Computed values

1. (K,Ta)-substituted perovskite BaTiO₃ with 4 K_Ba and 4 Ta_Ti in a 8-f.u. cell, one quasi-random structure, cell and atomic positions fully optimized: GGA-PBEsol (remark: not checked against measurements) ΔE_f w.r.t. 0.5 BaTiO₃ + 0.5 KTaO₃ (both perovskite) 57.3 meV per formula unit